r²SCAN run on MnPd15Sn4 [P4/mmm] finished: V_zz(Mn) = -0.01 ×10²¹ V/m²
r²SCAN run on CrGaSe8Ti3 [R3m, no. 160] finished: V_zz(Ga) = 1.94 ×10²¹ V/m², quadrupole asymmetry parameter for gallium = 0.68, magnitude of the Ga quadrupole coupling constant = 8.02 MHz, highest-frequency Ga NQR line = 4.31 MHz, V_zz(Cr) = 0.90 ×10²¹ V/m², quadrupole asymmetry parameter for chromium = 0.34
r²SCAN run on AsCHfTi [P-3m1, no. 164] finished: ρλ product along the least favorable axis = 26.6 ×10⁻¹⁶ Ω m²
r²SCAN run on C15 Fe2Pr [Fd-3m, no. 227] finished: C_abs/V of a small sphere in water (400–700 nm) = 14 μm²/μm³, C_abs/V of a small sphere in water (700–1350 nm) = 4.0 μm²/μm³
r2SCAN+rVV10 run on CdI2-type hafnium diselenide finished: average atomic basin volume of hafnium from Bader analysis = 13.0 Å3, average atomic basin volume of selenium from Bader analysis = 31.3 Å3
r²SCAN run on In6Sn [R-3, no. 148] finished: CIE L* = 94, redness (a*) = 0.00, color parameter b* = -1, metric chroma C*_ab = 1
r²SCAN run on Cr5Ga [Cmmm, no. 65] finished: average atomic basin volume of chromium from Bader analysis = 12.9 Å3, average atomic basin volume of gallium from Bader analysis = 15.4 Å3
r2SCAN+rVV10 shifted to the HSE06 gap run on S2Se2SiSr2 [P2_1/m, no. 11] finished: absorption threshold for vertical transitions at α = 1 μm⁻¹ = 3.75 eV, calculated absorption edge offset above E_g = 0.28 eV, absorption threshold for vertical transitions at α = 10 μm⁻¹ = 4.48 eV, direct optical absorption coefficient α at λ = 589 nm = 0.00 per μm, maximum theoretical PV efficiency for a 0.5-micrometer-thick absorber (direct absorption only) = 0.5 %
r²SCAN run on MnNi2Pd9 [P4/mmm, no. 123] finished: magnetization M = 0.78 μ_B/atom
r²SCAN run on Ca2MnPd3Sb4 [P-4m2, no. 115] finished: minimum Pd–Sb interatomic distance = 2.62 Å, minimum Mn–Sb interatomic distance = 2.73 Å, minimum Ca–Sb interatomic distance = 3.37 Å
r2SCAN+rVV10 run on Er6I10Ni [P-1, no. 2] finished: shear modulus μ = 16.4 GPa, Young's modulus E = 40.0 GPa, Poisson's ratio (μ) = 0.22, volumetric mass density = 6.48 g cm⁻³, bulk modulus (K) = 23.1 GPa, elastic anisotropy index Aᵁ = 0.31
r2SCAN+rVV10 run on BY [R-3m, no. 166] finished: CIE L* = 71, redness (a*) = 1, color parameter b* = 14, metric chroma C*_ab = 14
r²SCAN run on IK2N3 [P4/mbm, no. 127] finished: energy above the convex hull = 8 meV atom⁻¹, cohesive energy per atom = 3.58 eV per atom, volumetric mass density = 2.88 g cm⁻³, spin-orbit-corrected formation energy per atom = -0.684 eV per atom
r²SCAN run on Y2MgZn3Ga4 [P-4m2] finished: minimum Zn–Ga interatomic distance = 2.38 Å, minimum Mg–Ga interatomic distance = 2.62 Å, minimum Y–Zn interatomic distance = 3.13 Å
HSE06 run on MnH2F6 [C2/c] finished: calculated VBM–CBM gap = 4.46 eV
r²SCAN run on AuIrLa3 [Cmcm, no. 63] (remark: elastically unstable) finished: volumetric mass density = 8.80 g cm⁻³